GeSSe, atomically thin sheet / HSE06 (remark: doubtful) / VBM depth below vacuum: 6.54 eV
ordered Sb2Se2.5S0.5, atomically thin sheet / r2SCAN / VBM depth below vacuum: 5.89 eV
Bi2Te2Se, sheet, +2% biaxial strain in its plane / MS2 (remark: doubtful) / VBM depth below vacuum: 6.15 eV
AsSbSeTe2, atomically thin sheet / PBE / VBM depth below vacuum: 4.95 eV
ordered AlSe0.5S0.5, atomically thin sheet / PBE0@PBE (remark: doubtful) / VBM depth below vacuum: 6.92 eV
Cd2In2O5, atomically thin sheet / PBEsol / VBM depth below vacuum: 7.72 eV
ZrTiSnSe6, sheet, +2.4% biaxial strain in its plane / PBEsol / VBM depth below vacuum: 5.79 eV
GeSe, atomically thin sheet, +0.8% in-plane biaxial strain / PBEsol / VBM depth below vacuum: 4.44 eV